Computed values

Q: What does r2SCAN+U+rVV10 shifted to the HSE06 gap give for triclinic CsNa₂TiCl₆ (P1, no. 1)?
A: The principal refractive index at 589 nm (28° from a) is 1.72, the refractive index at 589 nm for light polarized at 24° to b is 1.73 and the refractive index at 589 nm at 54° to the c axis is 1.74.

Q: What does r2SCAN shifted to the HSE06 gap give for In3NpF7 (Cm)?
A: The RI at 589 nm (almost normal to the bc plane) is 1.84, the refractive index at 589 nm at 8° to the c axis is 2.01 and the refractive index along the b axis at 589 nm is 2.03.

Q: What does r2SCAN shifted to the HSE06 gap give for triclinic KEu(SO₄)F (P-1, no. 2)?
A: The principal refractive index at 589 nm (14° from a) is 1.60, the refractive index at 589 nm for light polarized at 45° to b is 1.60 and the refractive index at 589 nm at 6° to the c axis is 1.63.

Task: estimate the r2SCAN shifted to the HSE06 gap result for monoclinic InHfF₅ (P2₁/c, no. 14).
Answer: RI at 589 nm (almost normal to the bc plane) 1.79, refractive index at 589 nm at 4° to the c axis 1.87 and refractive index along the b axis at 589 nm 1.89

Q: What does r2SCAN+U shifted to the HSE06 gap give for triclinic Bi₅MnFe₄O₁₅ (P1, no. 1)?
A: The principal refractive index at 589 nm (30° from a) is 2.46, the refractive index at 589 nm for light polarized at 21° to b is 2.56 and the refractive index at 589 nm at 26° to the c axis is 2.57.

Q: What does r2SCAN shifted to the HSE06 gap give for monoclinic SrZnBe₂F₈ (C2/m, no. 12)?
A: The refractive index along the b axis at 589 nm is 1.39, the RI at 589 nm (almost normal to the bc plane) is 1.40 and the refractive index at 589 nm at 5° to the c axis is 1.41.

Q: What does r2SCAN shifted to the HSE06 gap give for tetragonal Ce₂CdN₂Te₂ (P4₂/nmc, no. 137)?
A: The index of refraction at 589 nm for light polarized perpendicular to the c-axis is 3.90 and the n (E ∥ c, λ = 589 nm) is 3.92.

Task: estimate the r2SCAN shifted to the HSE06 gap result for rhombohedral Sr₃GdRhO₆ (R-3c, no. 167).
Answer: index of refraction at 589 nm for light polarized perpendicular to the c-axis 2.06 and n (E ∥ c, λ = 589 nm) 2.19

Task: estimate the r2SCAN shifted to the HSE06 gap result for rhombohedral CsPF₆ (R-3, no. 148).
Answer: index of refraction at 589 nm for light polarized perpendicular to the c-axis 1.40 and n (E ∥ c, λ = 589 nm) 1.41

Task: estimate the r2SCAN shifted to the HSE06 gap result for monoclinic LuTa₃O₉ (P2₁/m, no. 11).
Answer: refractive index at 589 nm at 28° to the c axis 2.15, principal refractive index at 589 nm (30° from a) 2.20 and refractive index along the b axis at 589 nm 2.23

Task: estimate the r2SCAN shifted to the HSE06 gap result for monoclinic Cd₂Ge₃O₈ (C2/m, no. 12).
Answer: principal refractive index at 589 nm (8° from a) 1.92, refractive index at 589 nm for light polarized nearly perpendicular to the ab plane 1.93 and refractive index along the b axis at 589 nm 1.93

Task: estimate the r2SCAN+rVV10 shifted to the HSE06 gap result for triclinic C₆H₇ClINO₄ (P-1, no. 2).
Answer: principal refractive index at 589 nm (45° from a) 1.63, refractive index at 589 nm for light polarized at 28° to b 1.85 and refractive index at 589 nm at 18° to the c axis 1.98